Calculated properties

* Na$_{2}$CdZn$_{3}$AlGaO$_{8}$ [P1]: MACE-MPA-0 (machine-learned potential) cell volume per atom 13 Å^3/atom